Calculated properties

## Pd adatom on a freestanding 1T-phase SnSe$_{2}$ monolayer
HSE06 results
remark: such sites, shapes and spins missed their lab check
vertical height of Pd above the outermost atomic layer of the monolayer, charge state +1: 0.22 Å
atomic charge of Pd by Bader partitioning, total charge +1: 0.00 e
μ$_{spin}$, net, at charge 0: 0.0 Bohr magnetons
minimum Pd–Se distance for defect charge 0: 2.46 Å
vertical height of Pd above the outermost atomic layer of the monolayer, charge state 0: 0.23 Å
atomic charge of Pd by Bader partitioning, total charge 0: -0.11 e